Simulation summary

| Crystal | Symmetry | observed | Theory | E_form [eV atom⁻¹] |
|---|---|---|---|---|
| BaMnSe2 | P21/c | - | r²SCAN+rVV10 | -1.60 |
| Se2 Tb1 Tl1 | R-3m | - | r²SCAN+rVV10 | -1.61 |
| Br2 Se1 Sr2 | R-3m | - | r²SCAN+rVV10 | -2.37 |
| Br4 K2 Pb1 | Cmmm | - | r²SCAN+rVV10 | -1.57 |
| ScBr3 (scandium bromide) | C2/m | ScBr3 (R-3): formation enthalpy = -743.1 kJ/mol, or -1.925 eV/atom (298 K) | r²SCAN+rVV10 | -1.95 |
| Ga2 Ir4 Mg1 Sc1 | P4/mmm | - | r2SCAN meta-GGA | -0.70 |
| As1 Ta1 Zr1 | Pnma | - | r2SCAN meta-GGA | -0.89 |
| NaMn(CO3)(PO4) | P21 | - | r²SCAN+U | -2.02 |
| Cu2 La1 Mg6 | P4/mmm | - | r2SCAN meta-GGA | -0.08 |
| Bi1 K1 Zn1 | P63/mmc | - | r²SCAN+rVV10 | -0.36 |
| C3 Ga3 Mo4 Ta2 | C2/c | - | r2SCAN meta-GGA | -0.28 |
| SrPdSi | P21/c | - | r2SCAN meta-GGA | -0.78 |